| Formula | Space group | Case | Theory | Remark | Result |
|---|---|---|---|---|---|
| wurtzite AsIn | - | - | AM05 | - | lowest q = 0 optical phonon frequency ν_opt (minus sign if imaginary) 40.68 cm⁻¹ |
| CuGaSTe | R3m | +2% uniaxial strain along [0001] | PBEsol | - | elastic strain energy 2.692 meV/atom; axial stress under uniaxial loading (tensile positive) 1.942 GPa |
| SnFeGe | Ima2 | spins alternating (110) planes | LDA | - | net magnetization 0.0 Bohr magnetons per atom |
| cubic CaO3Ru | Pm-3m | - | r2SCAN | - | mean density of states in a window of roughly ±0.2 eV centred on EF 0.220 states/eV per atom; spin polarization ratio near the Fermi energy -71.47 % |
| ordered AlP0.6As0.4 | R3m | - | SevenNet-l3i5 (machine-learned potential) | - | compression modulus 79 GPa |
| C2NbSi2Sn | Imm2 | under 3 GPa pressure | r2SCAN | - | crystallographic density Dx 5.571 g/cc; mean NN distance 2.041 Å; mean distance between the niobium site and the 2 closest atoms 2.689 Å |
| ordered NaTa0.5Nb0.5O3 | R-3 | - | r2SCAN | doubtful | directionally averaged hole effective mass (harmonic mean) 3.556 m0 |
| intermetallic Pt2ZnAg | P4/mmm | -3% biaxial strain in (001), no Poisson relaxation | MACE-MPA-0 (machine-learned potential) | - | lowest q = 0 optical phonon frequency ν_opt (minus sign if imaginary) 105.0 cm⁻¹ |